At the SevenNet-0+D3(BJ) (machine-learned potential) level, the neutral v_O defect (next to 4 Sr) in Sr2Ta2O7 (strontium tantalum oxide) [No. 227] (44-atom cell, from the pure elements) shows a defect formation enthalpy ΔH_f of 4.77 eV.
According to PBE, the neutral v_Ga defect (site 1 of 2) in monoclinic Ga2S3 [No. 9] (30-atom cell, Ga-rich) has a defect formation enthalpy ΔH_f of 3.69 eV.
At the LDA level, the neutral v_Se defect (site 3 of 3) in ordered GaSe0.75S0.25 [No. 156] (32-atom cell, from the pure elements) (remark: doubtful: it includes the strain energy of another functional's geometry) shows a defect formation enthalpy ΔH_f of 3.00 eV.
According to PBE, a neutral O vacancy in GeSiO4 [I-4] (30-atom cell, from the pure elements) has a defect formation enthalpy ΔH_f of 3.75 eV.